First-principles data

* the aqueous cleavage of the Hf-O bond of Hf(OH)3-OZr(OH)3 (a cluster model of doped or mixed HfO2) by H3PO4, 3 further explicit waters, etchant at 1 mol/L, a path on which the metal first binds the new group: ωB97M-V/SMD//B3LYP-D4 (remark: this method missed its lab check; a structure keeps a stray imaginary mode; includes the metal's uptake of water; the metal may hold too few waters; forms with a further bridge, which can be much lower, were left out) electronic energy of the hydrogen-transfer transition state (TS2) referenced to the infinitely separated reactants -192.7 kJ/mol
* aqueous oxidation of the Ge-Ge bond of Ge(OGeH3)(GeH3)2-GeH3 (a cluster model of germanium under its native oxide) by peracetic acid, 1 M etchant, +3 explicit H2O, multi-step oxidation: ωB97M-V/SMD//B3LYP-D4 (remark: this method missed its lab check; probably too high, as this functional overestimates saddles with a long O-O bond) ΔE(TS2) relative to separated reactants, Ge-O formation with Ge-Ge and O-O cleavage and H transfer 44.6 kJ/mol